| Formula | Space group | System | Method | Computed min. direct gap [eV] | measured |
|---|---|---|---|---|---|
| SnSiO₄ | F-43m, cubic | - | r²SCAN | 3.790 | - |
| Cs₂SnCdI₆ | P4/m, tetragonal | (100) plane strained biaxially by -0.75% | HSE06@PBE | 2.058 | - |
| 10H-SiC | P3m1, trigonal | uniaxial ε_[0001] = +2%, ε⊥ = 0 | GFN1-xTB (tight binding) | 2.965 | unstrained SiC (cubic, F-43m): smallest direct gap = 6.0 eV (300 K) |
| 9R-ZnS | R3m, rhombohedral | - | HSEsol | 3.378 | ZnS (cubic, F-43m): band gap = 3.67 eV (298 K) |